First-principles data

With DFT (PBEsol), we obtain for polar o-HfO2 co-doped with cation-site V (6.25%) and anion-site N (3.12%) (fully relaxed, one Hf30V2O62N2 SQS, lowest unconstrained polarization switching pathway found for 32 f.u.) (remark: not checked against measurements; the saddle is unconfirmed) a polarization reversal barrier of 59.3 meV per formula unit.
Calculations on vacancy-compensated Be-doped wurtzite Al0.67Sc0.33N (Be on 12.5% of cation sites, vacancies on 4.17% of N sites) (σ = 0, Al26Sc16Be6N46 SQS (one configuration), homogeneous P reversal, wurtzite → h-BN-like → inverted wurtzite) with r²SCAN+rVV10 (remark: not checked against measurements) yield a polarization reversal barrier of 116.6 meV per formula unit, an energy of the switched state relative to the initial state, with the dopant sites unchanged of 36.2 meV per formula unit and a switched charge density along c divided by two (P_s) of 95.2 μC cm⁻².
With HSE06 on r²SCAN+rVV10 geometries, we obtain for wz-AlN with a cation-site Gd concentration of 33.3% ((0001) film, ε_xx = ε_yy = -2%, single SQS cell (Al32Gd16N48), lowest unconstrained switching pathway found, 48 f.u. switched) (remark: not checked against measurements) a polarization reversal barrier of 13.6 meV per formula unit.
With DFT-LDA, we obtain for polar orthorhombic HfO2 (space group Pca2_1) with 3.12% of the cations replaced by Sc and 3.12% by Ta (fully relaxed, one Hf30ScTaO64 SQS, uniform shift-across (SA) switching path through Pbcm, O passing through the cation planes) (remark: not checked against measurements) a polarization reversal barrier of 164.5 meV per formula unit, an energy of the switched state relative to the initial state, with the dopant sites unchanged of -0.1 meV per formula unit and a switched charge density along c divided by two (P_s) of 67.5 μC cm⁻².
Calculations on wz-AlN:Mg,Zr with 8.33% Mg and 8.33% Zr as percentages of all cation sites (σ = 0, Al40Mg4Zr4N48 SQS (one configuration), homogeneous P reversal, wurtzite → h-BN-like → inverted wurtzite) with HSE06 on r²SCAN+rVV10 geometries (remark: not checked against measurements) yield a polarization reversal barrier of 149.8 meV per formula unit.
With DFT (PBEsol), we obtain for wz-AlN:Ca,Si with 8.33% Ca and 8.33% Si as percentages of all cation sites ((0001) thin film, in-plane biaxial strain 0%, one Al40Ca4Si4N48 quasirandom supercell, homogeneous ferroelectric switching along the path through the planar h-BN-like configuration) (remark: not checked against measurements) a polarization reversal barrier of 419.3 meV per formula unit, an energy of the switched state relative to the initial state, with the dopant sites unchanged of 1.9 meV per formula unit and a switched charge density along c divided by two (P_s) of 131.7 μC cm⁻².
With r²SCAN+rVV10, we obtain for wz-AlN:Mg,Mo with 12.5% Mg and 4.17% Mo as percentages of all cation sites (fully relaxed, one Al40Mg6Mo2N48 SQS, lowest unconstrained polarization switching pathway found for 48 f.u.) (remark: not checked against measurements) a polarization reversal barrier of 73.6 meV per formula unit.
Calculations on wz-AlN with a cation-site Gd concentration of 16.7% ((0001) thin film, in-plane biaxial strain +1%, one Al40Gd8N48 quasirandom supercell, homogeneous ferroelectric switching along the path through the planar h-BN-like configuration) with r²SCAN+rVV10 (remark: not checked against measurements) yield a polarization reversal barrier of 368.8 meV per formula unit and an energy of the switched state relative to the initial state, with the dopant sites unchanged of 6.2 meV per formula unit.
Calculations on wz-GaN with a cation-site Sc concentration of 20.8% (σ = 0, Ga38Sc10N48 SQS (one configuration), homogeneous P reversal, wurtzite → h-BN-like → inverted wurtzite) with r2SCAN meta-GGA (remark: not checked against measurements) yield a polarization reversal barrier of 313.9 meV per formula unit and an energy of the switched state relative to the initial state, with the dopant sites unchanged of 0.7 meV per formula unit.
Calculations on polar orthorhombic Hf0.5Zr0.5O2 with Ti substituting for 6.25% of the cations ((001) film, ε_xx = ε_yy = +2%, single SQS cell (Hf15Zr15Ti2O64), lowest unconstrained switching pathway found, 32 f.u. switched) with r2SCAN meta-GGA (remark: not checked against measurements; the path passes a structure below both polar states; its saddle is one of uniform reversal) yield a polarization reversal barrier of 1.3 meV per formula unit.
Calculations on polar orthorhombic HfO2 with Ti substituting for 3.12% of the cations (fully relaxed, one Hf31TiO64 SQS, lowest unconstrained polarization switching pathway found for 32 f.u.) with DFT-LDA (remark: not checked against measurements) yield a polarization reversal barrier of 58.3 meV per formula unit.
Calculations on the polar Pca2₁ phase of HfO2 with 6.25 cat.% Al and compensating vacancies on 1.56% of O sites ((001) film, -2% biaxial strain, Hf30Al2O63 SQS cell, homogeneous polarization switching via the tetragonal phase) with DFT-LDA (remark: not checked against measurements) yield a polarization reversal barrier of 68.5 meV per formula unit, an energy of the switched state relative to the initial state, with the dopant sites unchanged of 40.4 meV per formula unit and a switched charge density along c divided by two (P_s) of 54.0 μC cm⁻².
Calculations on polar o-ZrO2 co-doped with cation-site Al (6.25%) and anion-site F (3.12%) (zero stress, one Zr30Al2O62F2 SQS supercell, coherent switching path through the t-phase) with r²SCAN+rVV10 (remark: not checked against measurements) yield a polarization reversal barrier of 42.5 meV per formula unit, an energy of the switched state relative to the initial state, with the dopant sites unchanged of 26.5 meV per formula unit and a switched charge density along c divided by two (P_s) of 44.3 μC cm⁻².
Calculations on polar orthorhombic HfO2 with Sn substituting for 6.25% of the cations (zero external stress, one special quasi-random Hf30Sn2O64 cell, domain-wall-free switching with interchange of the spacer and polar layers) with r2SCAN meta-GGA (remark: not checked against measurements) yield a polarization reversal barrier of 43.7 meV per formula unit, an energy of the switched state relative to the initial state, with the dopant sites unchanged of 0.0 meV per formula unit and a switched charge density along c divided by two (P_s) of 50.1 μC cm⁻².
Calculations on wz-Al0.67Sc0.33N with a cation-site B concentration of 8.33% ((0001) film, ε_xx = ε_yy = -3%, single SQS cell (Al28Sc16B4N48), lowest unconstrained switching pathway found, 48 f.u. switched) with DFT-LDA (remark: not checked against measurements) yield a polarization reversal barrier of 43.4 meV per formula unit.
Calculations on wz-Al0.67Sc0.33N with a cation-site Y concentration of 8.33% ((0001) thin film, in-plane biaxial strain 0%, one Al28Sc16Y4N48 quasirandom supercell, homogeneous ferroelectric switching along the path through the planar h-BN-like configuration) with HSE06 on r²SCAN+rVV10 geometries (remark: not checked against measurements) yield a polarization reversal barrier of 220.3 meV per formula unit.